At the DFT-PBEsol level, a neutral H interstitial defect (H_i) in Hf6 O1 (P-31m) (28-atom cell) shows a N(E) within ~0.4 eV of EF of 0.633 states/eV per atom.
According to WC, a sheet of InSbTe2 (remark: doubtful) has a N(E) within ~0.4 eV of EF of 0.305 states/eV per atom.
At the LAK level, a Hf substitutional on Ta (Hf_Ta) in Al4 Sc1 Ta2 (I4/mmm) (1 in 8) shows a N(E) within ~0.4 eV of EF of 0.436 states/eV per atom.
According to DFT-PBEsol, Cd substituting for In in Pt7In (Fm-3m) (1 in 8) has a N(E) within ~0.4 eV of EF of 1.141 states/eV per atom.
At the DFT-r2SCAN level, a neutral missing Am atom (V_Am) in Am1 P1 (Fm-3m) (32-atom cell) shows a N(E) within ~0.4 eV of EF of 2.039 states/eV per atom, a degree of spin polarisation around EF of 87.60 %, a net spin magnetisation per cell of 87.29 μB and a maximum atom-resolved spin moment of 5.912 μB.
According to DFT-PBEsol, a Si substitutional on As (Si_As) in As2 La6 P3 Se1 (P-1) (1 in 6) (remark: doubtful: the average over energy may be far from the value at the Fermi level itself, and can even change the other way) has a N(E) within ~0.4 eV of EF of 0.237 states/eV per atom.
According to BEEF-vdW, a Se substitutional on S (Se_S) (site 3 of 4) in Nb2 Re1 S8 Ta1 (Imm2) (1 in 16) (remark: doubtful: the cells may differ in a second way, such as a distortion that only some of them made, so their differences needn't come from the stated change) has a N(E) within ~0.4 eV of EF of 0.389 states/eV per atom.
According to DFT-r2SCAN, Mo3 Se6 Ta1 Te2 (Cm) has a N(E) within ~0.4 eV of EF of 0.364 states/eV per atom.
At the DFT-r2SCAN level, Al7 Au2 Sr3 (C2/m) shows a N(E) within ~0.4 eV of EF of 0.394 states/eV per atom.
According to r2SCAN+rVV10, Mo1 Ta3 (Fm-3m) has a N(E) within ~0.4 eV of EF of 1.078 states/eV per atom.
According to DFT-r2SCAN, a neutral Ba interstitial (Ba_i) in Ba5 Ca4 Sr4 (P-1) (26-atom cell) (remark: doubtful: the cells may differ in a second way, such as a distortion that only some of them made, so their differences needn't come from the stated change) has a N(E) within ~0.4 eV of EF of 1.343 states/eV per atom.
At the HISS level, C substituting for N in Sc3AlN2 (P63/mmc) (1 in 16) shows a N(E) within ~0.4 eV of EF of 0.248 states/eV per atom.
According to DFT-r2SCAN, Zr4FeRu3Co16 (P-43m) has a N(E) within ~0.4 eV of EF of 0.975 states/eV per atom, a degree of spin polarisation around EF of -57.07 %, a maximum atom-resolved spin moment of 3.168 μB and an alloy formation enthalpy from the F-43m parent compounds ZrFeCo4 and ZrRuCo4 of -1.598 meV atom⁻¹.
At the DFT-PBEsol level, a Cd substitutional on Pd (Cd_Pd) (site 6 of 7) in B2 Pd13 (P-1) (1 in 26) shows a N(E) within ~0.4 eV of EF of 0.846 states/eV per atom.
According to OFR2, a neutral missing Rh atom (V_Rh) in Al3 Rh4 Ti1 (P4/mmm) (32-atom cell) has a N(E) within ~0.4 eV of EF of 0.412 states/eV per atom.
At the DFT-PBEsol level, Cu1 Ga1 Mn1 Se3 (P1) shows a N(E) within ~0.4 eV of EF of 0.172 states/eV per atom, a degree of spin polarisation around EF of -53.31 % and a maximum atom-resolved spin moment of 4.161 μB.
According to DFT-PBEsol, a Sb substitutional on Si (Sb_Si) (4-fold site) in Ag1 La2 Pd4 Si3 (P-4m2) (1 in 12) has a N(E) within ~0.4 eV of EF of 0.569 states/eV per atom.
At the DFT-HSE06 level, C1 Co2 Hf1 Si1 (Cmcm) shows a N(E) within ~0.4 eV of EF of 0.525 states/eV per atom.
At the DFT (LDA) level, Sb substituting for Ge in Mn2Ni3Ge (R-3m) (1 in 4) shows a N(E) within ~0.4 eV of EF of 0.650 states/eV per atom, a degree of spin polarisation around EF of -24.53 %, a net spin magnetisation per cell of 34.87 μB and a maximum atom-resolved spin moment of 3.929 μB.
At the DFT-r2SCAN level, Co1 Pd12 Rh2 (C2/m) (remark: doubtful: the cells may be in different spin or electronic states, so their differences needn't come from the stated change) shows a N(E) within ~0.4 eV of EF of 1.151 states/eV per atom and an alloy formation enthalpy from the R-3m parent compounds RhPd4 and CoPd4 of -19.63 meV atom⁻¹.
At the BEEF-vdW level, a Sc substitutional on Ti (Sc_Ti) in Sn1 Ti3 (Pm-3m) (1 in 24) shows a N(E) within ~0.4 eV of EF of 1.510 states/eV per atom.
According to DFT-PBEsol, a P substitutional on Se (P_Se) in Pd3 Se2 (R3) (1 in 14) has a N(E) within ~0.4 eV of EF of 0.397 states/eV per atom.
At the HSE12s level, L12 VRh3 shows a N(E) within ~0.4 eV of EF of 0.423 states/eV per atom.
According to BEEF-vdW, Au1 Ti1 (P4/mmm) has a N(E) within ~0.4 eV of EF of 1.283 states/eV per atom.
At the DFT-r2SCAN level, a Sn substitutional on Al (Sn_Al) in Al2 O9 Sr3 Ti1 (P-3m1) (1 in 6) shows a N(E) within ~0.4 eV of EF of 0.497 states/eV per atom.
According to DFT-HSE06, Ti3Pt2Ni (P21/m) has a N(E) within ~0.4 eV of EF of 0.538 states/eV per atom.
According to optB88-vdW, Na substituting for Ca in CaCuPtGe2 (I-4m2) (1 in 5) has a N(E) within ~0.4 eV of EF of 0.433 states/eV per atom.
According to EV93, Ga4 Pt3 Ru1 Y2 (P-4m2) has a N(E) within ~0.4 eV of EF of 0.512 states/eV per atom.
At the DFT-PBEsol level, La1 Pt2 Zn2 (P2/m) shows a N(E) within ~0.4 eV of EF of 0.475 states/eV per atom.
According to DFT-HSE06, a neutral Nb vacancy in NbWSi3C5 (P3m1) (40-atom cell) has a N(E) within ~0.4 eV of EF of 0.164 states/eV per atom.
At the vdW-DF3-opt2 level, Al4 Co1 Ir1 Rh1 (Amm2) shows a N(E) within ~0.4 eV of EF of 0.417 states/eV per atom.
According to HSEsol, Mo3 Se8 Ta1 (Pm) has a N(E) within ~0.4 eV of EF of 0.226 states/eV per atom.